Simulation summary

| crystal | system | functional | remark | result |
|---|---|---|---|---|
| Si–Si bond-breaking reaction in H2O solution between the OH⁻ anion and a corner SiH-Si unit of the H-saturated Si10 cage representing a silicon (111) facet | 3 additional explicit water molecules, 1 M etchant, associative mechanism | LC-ωPBE-D3(BJ)/SMD//B3LYP-D4 | this method missed its lab check; the change with temperature is unreliable | log10 of the Eyring rate per bond in s⁻¹ (80 °C, 1 mol/L of etchant) 0.0 |
| aqueous oxidation of the Si-H bond of Si-H on the dimer of a nine-atom cage cut from Si(100) and capped with H (a cluster model of silicon) by peracetic acid | one-step oxidation pathway at c_etchant = 1 M, model with 3 additional explicit H₂O | PBE0-D3(BJ)/SMD//B3LYP-D4 | this method missed its lab check; the change with temperature is unreliable; another saddle is lower in this method | log10 of the Eyring rate per bond in s⁻¹ (80 °C, 1 mol/L of etchant) -5.9 |
| the aqueous cleavage of the Si-N bond of Si(OH)3-NHSiH3 (a cluster model of silicon nitride) by HF2⁻ | 4 further explicit waters, etchant at 1 mol/L, associative path | r²SCAN-D4/SMD//B3LYP-D4 | this method missed its lab check; the change with temperature is unreliable; ωB97M-V's Si-N barriers are far below those from measured etch rates | log10 of the Eyring rate per bond in s⁻¹ (80 °C, 1 mol/L of etchant) 5.7 |
| the aqueous cleavage of the In-O bond of InF2(H2O)-OIn(OH)2(H2O) (a cluster model of In2O3) by water | 3 further explicit waters, in pure water, hydrolysis | ωB97M-V/C-PCM//B3LYP-D4 | this method missed its lab check; the change with temperature is unreliable; the metal has fewer neighbors than in many solids, so may react far more easily than its film; the metal may hold too few waters; ωB97M-V's barriers on metals are below measured ones; forms with a further bridge, which can be much lower, were left out | log10 of the Eyring rate per bond in s⁻¹ (80 °C, in pure water) 5.7; log10 of the Eyring rate per bond in s⁻¹ (160 °C, in pure water) 6.9 |
| In-N bond cleavage of In(NH2)2(NH3)-NHIn(NH2)2(NH3) by aqueous H2O2 on a path conserving the O-O bond of H2O2, with In(NH2)2(NH3)-NHIn(NH2)2(NH3) a cluster model of InN | 3 additional explicit water molecules, 1 M etchant, pathway in which the metal first binds the incoming group | r²SCAN-D4/SMD//B3LYP-D4 | this method missed its lab check; the change with temperature is unreliable; the metal has fewer neighbors than in many solids, so may react far more easily than its film; the metal may hold too few waters; ωB97M-V's barriers on metals are below measured ones; forms with a further bridge, which can be much lower, were left out | log10 of the Eyring rate per bond in s⁻¹ (80 °C, 1 mol/L of etchant) 6.1 |
| the aqueous cleavage of the Mo-O bond of MoO2(OH)-OMoO2OH (a cluster model of MoO3) by HF2⁻ | 3 further explicit waters, etchant at 1 mol/L, a path on which the metal first binds the new group | LC-ωPBE-D3(BJ)/SMD//B3LYP-D4 | this method missed its lab check; the change with temperature is unreliable; a lower path may exist; the metal has fewer neighbors than in many solids, so may react far more easily than its film; the metal may hold too few waters; ωB97M-V's barriers on metals are below measured ones; forms with a further bridge, which can be much lower, were left out | log10 of the Eyring rate per bond in s⁻¹ (80 °C, 1 mol/L of etchant) 9.1 |
| aqueous cleavage of the Si-O bond of Si(OH)3-OH by water (helped by ethylenediamine) | 3 additional explicit water molecules, 1 M etchant, associative mechanism | LC-ωPBE-D3(BJ)/SMD//B3LYP-D4 | this method missed its lab check; the change with temperature is unreliable | log10 of the Eyring rate per bond in s⁻¹ (80 °C, 1 mol/L of etchant) 3.6 |
| wet chemical oxidation of the Si-Si bond in silicon (cluster model Si(OH)3-SiH2F) by aqueous HO2⁻ | 1 M etchant, +3 explicit H2O, multi-step oxidation | PBE0-D3(BJ)/SMD//B3LYP-D4 | this method missed its lab check; the change with temperature is unreliable | log10 of the Eyring rate per bond in s⁻¹ (80 °C, 1 mol/L of etchant) 8.9 |